[SevenNet-l3i5 (machine-learned potential)] diamond-cubic Ge in Fd-3m, neutral Ge vacancy, 32-atom cell, from the pure elements: ΔE_f = 1.49 eV [measured: Ge (Fd-3m): vacancy formation energy 192.9 kJ/mol, or 1.999 eV]
[DFT-r2SCAN] In2AlPAs2 in Cm, neutral antisite phosphorus on the arsenic sublattice (PAs) (next to 2 Al and 2 In), 36-atom cell, μ_i = μ_i(pure element) (remark: doubtful: it includes the strain energy of another functional's geometry): ΔE_f = 0.05 eV
[TPSS] LaYAl2O6 in R32, neutral antisite aluminum on the lanthanum sublattice (AlLa), 40-atom cell, μ_i = μ_i(pure element) (remark: doubtful: it includes the strain energy of another functional's geometry): ΔE_f = 4.79 eV
[PET-OMat-S (machine-learned potential)] PtTe in R-3m, neutral platinum-site vacancy (VPt), supercell of 28 atoms, under platinum-rich conditions: ΔE_f = 1.98 eV
[DFT-PBE] Zr5Al2C3 in C2/m, neutral aluminum-site vacancy (VAl), 30-atom cell, μ_i = μ_i(pure element) (remark: doubtful: it includes the strain energy of another functional's geometry): ΔE_f = 2.56 eV
[DFT-PBE] ordered W0.5Mo0.5N in Pmm2, neutral nitrogen-site vacancy (VN) (next to 2 Mo and 4 W), 32-atom cell, μ_i = μ_i(pure element): ΔE_f = -0.06 eV
[rSCAN] InGaPSb in P3m1, neutral P vacancy, 36-atom cell, from the pure elements (remark: doubtful: it includes the strain energy of another functional's geometry): ΔE_f = 1.17 eV
[DFT-PBEsol] Hf2IrPtSi2 in Pmc2_1, neutral silicon-site vacancy (VSi) (site 2 of 2), 24-atom cell, μ_i = μ_i(pure element): ΔE_f = 3.16 eV
[rSCAN] ordered Ge0.3Si0.7 in P1, neutral germanium-site vacancy (VGe) (site 2 of 3), supercell of 30 atoms, under germanium-rich conditions (remark: doubtful: it includes the strain energy of another functional's geometry): ΔE_f = 3.77 eV
[optB86b-vdW] Ti3MoSi4 in Pmmm, neutral antisite molybdenum on the titanium sublattice (MoTi) (site 3 of 3), -1.5% biaxial epitaxial strain on (010) (ordered-phase indexing), 32-atom simulation cell, elemental phases as reference (remark: doubtful: it includes the strain energy of another functional's geometry): ΔE_f = 1.31 eV
[PET-OMat-S (machine-learned potential)] SnSi6Ge7 in Cm, neutral Li interstitial, 42-atom cell, from the pure elements: ΔE_f = -0.10 eV
[DFT-r2SCAN] Ga2AlAsSb2 in Cm, neutral gallium-site vacancy (VGa) (site 3 of 4), 36-atom cell, μ_i = μ_i(pure element) (remark: doubtful: it includes the strain energy of another functional's geometry): ΔE_f = 2.82 eV